Simulation summary

At the r2SCAN level, tetragonal Pd4AgAu4 (space group I4/mmm) shows a C11 of 236 GPa, a C12 of 109 GPa, a C13 of 145 GPa, a C33 of 191 GPa, a C44 of 59.3 GPa and a C66 of 19.2 GPa. According to r2SCAN, rhombohedral Sc3Rh4Zn (space group R-3m) has a C11 of 245 GPa, a C12 of 116 GPa, a C13 of 112 GPa, a C33 of 246 GPa, a C44 of 65.1 GPa and a C14 of 0.1 GPa. According to r2SCAN, tetragonal CaYSe2F (space group P4/nmm) has a C11 of 119 GPa, a C12 of 36.2 GPa, a C13 of 40.5 GPa, a C33 of 94.7 GPa, a C44 of 2.4 GPa and a C66 of 47.1 GPa. At the r2SCAN level, orthorhombic Y2CoIr2 (space group Immm) shows a C11 of 211 GPa, a C12 of 128 GPa, a C13 of 85.9 GPa, a C22 of 225 GPa, a C23 of 84.9 GPa and a C33 of 205 GPa.